Calculated properties

Task: estimate the r2SCAN+rVV10 result for a neutral vacant Te site in Sc5SbTe4 (space group I4/m).
Answer: ΔM_tot per vacancy 0.00 Bohr magnetons